Calculated properties

Calculations on Ba2MgV2O8 in R-3m with HSE yield a computed electronic band gap of 5.3 eV. With MACE-MPA-0 (machine-learned potential), we obtain for WRh2Al in I4/mmm a minimum optical phonon frequency ω_min at the Γ point (imaginary modes negative) of 60.05 cm^-1. Calculations on KRbLi2I4 in Amm2 with rSCAN yield a reciprocal of the direction-averaged inverse hole effective mass of 1.040 m_e. With HSE, we obtain for NbW4Mo in C2/m (uniaxial strain ε = -3% along [010]) a density of states within about 0.2 eV of the Fermi energy of 0.308 states/eV per atom, an energy relative to the unstrained structure of 16.87 meV per atom and a uniaxial stress σ (positive in tension) of -11.24 GPa. With SCAN, we obtain for Sn2TeSe5S in Cm (remark: doubtful: it includes the strain energy of another functional's geometry) an excess enthalpy over a mechanical mixture of P-31m Sn2TeS6 and P-31m Sn2TeSe6 of 1.621 meV per atom. With LDA (VWN), we obtain for δ′-NbN in P63/mmc (+1.6% uniaxial strain along [0001], other dimensions held) a density of states within about 0.2 eV of the Fermi energy of 0.214 states/eV per atom and an avg. Fermi velocity vF of 4.099 10⁵ m/s. Calculations on MgBiS2Br in C2/m with MS-B86bl yield a reciprocal of the direction-averaged inverse hole effective mass of 1.718 m_e. Calculations on CdNi2Ga in P4/mmm (at the lattice parameters of MgNi2Ga) with GGA-PBEsol yield a ρ(300 K) of 8 μΩ·cm. Calculations on Sr2PtPd3 in R-3m with r²SCAN yield a length of lattice vector a of 5.554 angstrom, a unit-cell parameter c of 13.55 angstrom, a density of 9.491 g cm⁻³ and a mean distance to the closest neighbouring atom of 2.925 angstrom. Calculations on Al6P5As in P-4m2 (+1.6% uniaxial strain along [001], other dimensions held) with r²SCAN yield a computed lowest direct bandgap of 1.887 eV. With GGA-PBEsol, we obtain for TaRh2 in Cmcm (-3.6% equibiaxial strain in (010)) an average volume per atom of 14 A^3/atom. With PET-MAD-S 1.6 (machine-learned potential), we obtain for TiNbRu in I4mm a GH of 85.37 GPa, an E_Hill of 218.6 GPa, a C11 of 299.0 GPa, a C12 of 112.0 GPa, a C13 of 110.8 GPa and a C33 of 235.3 GPa.